DFT results

compound; space group; method; result
CuAg₂; I4/mmm; r2SCAN; "states at the Fermi level per eV per atom of its element (Cu 3d) 0.085; states at the Fermi level per eV per atom of its element (Ag 4d) 0.042"
Mn₂Rh₃Ir₂; C2/m; r2SCAN; "states at the Fermi level per eV per atom of its element (Mn 3d) 0.42; states at the Fermi level per eV per atom of its element (Rh 4d) 0.92; states at the Fermi level per eV per atom of its element (Ir 5d) 0.86"
CaY₂As₂; P4/mbm; r2SCAN; "states at the Fermi level per eV per atom of its element (Ca 3d) 0.15; states at the Fermi level per eV per atom of its element (Y 4d) 0.26; states at the Fermi level per eV per atom of its element (As 4s) 0.002; states at the Fermi level per eV per atom of its element (As 4p) 0.028"
ordered Ta₀.₈Nb₀.₂Ru; P4/mmm; r2SCAN; "states at the Fermi level per eV per atom of its element (Ta 5d) 0.74; states at the Fermi level per eV per atom of its element (Nb 4d) 0.92; states at the Fermi level per eV per atom of its element (Ru 4d) 0.57"
Y₂PtGe₂; P4/mbm; r2SCAN; "states at the Fermi level per eV per atom of its element (Y 4d) 0.61; states at the Fermi level per eV per atom of its element (Pt 5d) 0.27; states at the Fermi level per eV per atom of its element (Ge 4s) 0.037; states at the Fermi level per eV per atom of its element (Ge 4p) 0.13"
YbRhIn₄; Pmma; r2SCAN; "states at the Fermi level per eV per atom of its element (Yb 5d) 0.22; states at the Fermi level per eV per atom of its element (Yb 4f) 1.19; states at the Fermi level per eV per atom of its element (Rh 4d) 0.20; states at the Fermi level per eV per atom of its element (In 5s) 0.022; states at the Fermi level per eV per atom of its element (In 5p) 0.17"
V₃Ru₄Ge; R3̄m; r2SCAN; "states at the Fermi level per eV per atom of its element (V 3d) 1.33; states at the Fermi level per eV per atom of its element (Ru 4d) 0.44; states at the Fermi level per eV per atom of its element (Ge 4s) 0.015; states at the Fermi level per eV per atom of its element (Ge 4p) 0.030"
SrPd4SbP2; P4/mmm; r2SCAN; "states at the Fermi level per eV per atom of its element (Sr 4d) 0.31; states at the Fermi level per eV per atom of its element (Pd 4d) 0.37; states at the Fermi level per eV per atom of its element (Sb 5s) 0.048; states at the Fermi level per eV per atom of its element (Sb 5p) 0.72; states at the Fermi level per eV per atom of its element (P 3p) 0.33"
ordered FeGe₀.₅Si₀.₅; P4/mmm; r2SCAN; "states at the Fermi level per eV per atom of its element (Fe 3d) 0.13; states at the Fermi level per eV per atom of its element (Ge 4s) 0.049; states at the Fermi level per eV per atom of its element (Ge 4p) 0.032; states at the Fermi level per eV per atom of its element (Si 3p) 0.027"
Zr₆FeSe₂; Pnnm; r2SCAN; "states at the Fermi level per eV per atom of its element (Zr 4d) 0.79; states at the Fermi level per eV per atom of its element (Fe 3d) 0.63; states at the Fermi level per eV per atom of its element (Se 4p) 0.062"
NiPtAu₂Sn₆; P2₁/c; r2SCAN; "states at the Fermi level per eV per atom of its element (Ni 3d) 0.33; states at the Fermi level per eV per atom of its element (Pt 5d) 0.17; states at the Fermi level per eV per atom of its element (Au 5d) 0.088; states at the Fermi level per eV per atom of its element (Sn 5s) 0.069; states at the Fermi level per eV per atom of its element (Sn 5p) 0.37"
Hf₂Pd₂Cu₂InGa; P4̄m2; r2SCAN; "states at the Fermi level per eV per atom of its element (Hf 5d) 0.73; states at the Fermi level per eV per atom of its element (Pd 4d) 0.16; states at the Fermi level per eV per atom of its element (Cu 3d) 0.12; states at the Fermi level per eV per atom of its element (In 5s) 0.015; states at the Fermi level per eV per atom of its element (In 5p) 0.21; states at the Fermi level per eV per atom of its element (Ga 4s) 0.015"
Cu6InGe; Pmm2; r2SCAN; "states at the Fermi level per eV per atom of its element (Cu 3d) 0.10; states at the Fermi level per eV per atom of its element (In 5s) 0.095; states at the Fermi level per eV per atom of its element (In 5p) 0.46; states at the Fermi level per eV per atom of its element (Ge 4s) 0.084; states at the Fermi level per eV per atom of its element (Ge 4p) 0.44"
V₄NiAuC₂; P6̄m2; r2SCAN; "states at the Fermi level per eV per atom of its element (V 3d) 0.97; states at the Fermi level per eV per atom of its element (Ni 3d) 0.60; states at the Fermi level per eV per atom of its element (Au 5d) 0.11; states at the Fermi level per eV per atom of its element (C 2p) 0.035"
Ti₂NbPt₃; Imma; r2SCAN; "states at the Fermi level per eV per atom of its element (Ti 3d) 0.95; states at the Fermi level per eV per atom of its element (Nb 4d) 0.85; states at the Fermi level per eV per atom of its element (Pt 5d) 0.27"
Zr₆CO₂N₃; C2/m; r2SCAN; "states at the Fermi level per eV per atom of its element (Zr 4d) 0.59; states at the Fermi level per eV per atom of its element (C 2p) 0.11; states at the Fermi level per eV per atom of its element (O 2p) 0.090; states at the Fermi level per eV per atom of its element (N 2p) 0.11"